| crystal | system | method | remark | result |
|---|---|---|---|---|
| FSG dielectric (SiOF) with [F] = 7 at.% (Si36F8O68) | reaction Si-O + H2O → Si-OH + H-O of one molecule with one Si-O bond, at the bond giving the lowest saddle point located | PBE0-D3(BJ) on r²SCAN+rVV10 geometries | barely checked against measurements; the glass is a bond-switching model; probably about 0.2 eV too low, to judge by coupled cluster on molecules | Ea (from the molecule's lowest state next to the bond) 0.87 eV |
| non-polar orthorhombic (Pbcn) HfO2 with Zr on 75% of the cation sites, with the dopants filling adjacent cation planes in turn, normal to the polar phase's a axis | Zr24Hf8O64 supercell, zero stress | r2SCAN | not checked against measurements | energy above the polar orthorhombic phase (Pca2_1) 59.9 meV per formula unit |